formula, case, method, remark, lower end of the estimated range of log10 of the TiSi2(001) versus HfO2 uptake-rate ratio at 150 °C, lower end of the estimated range of log10 of the TiSi2(001) versus HfO2 uptake-rate ratio at 250 °C, lower end of the estimated range of log10 of the TiSi2(001) versus HfO2 uptake-rate ratio at 350 °C, upper-bound log10 uptake-rate ratio TiSi2(001)/HfO2 at 150 °C, upper-bound log10 uptake-rate ratio TiSi2(001)/HfO2 at 250 °C, upper-bound log10 uptake-rate ratio TiSi2(001)/HfO2 at 350 °C
"TiSi2(001) (C54, bare) vs. HfO2 (amorphous, 6.7 OH/nm²)", "initial uptake of tetrakis(dimethylamido)hafnium after the inhibitor bis(dimethylamino)dimethylsilane (100 Pa; a full layer wherever it stays), gas-phase precursor at a pressure of 10 Pa", transition-state theory on r2SCAN+rVV10 (no better than guessing on published processes), "this method missed its lab check on sticking probabilities; first steps on ideal surfaces, not a film's selectivity; one patch of a glass that a learned potential made; the limits are for a further step that takes 1 s or no time; the slab has a lower form; this approach missed its lab check on selectivity; uptake on HfO2 is rough; uptake on TiSi2(001) may be too high", -12.6, 10.3, 10.5, -7.5, 14.6, 14.1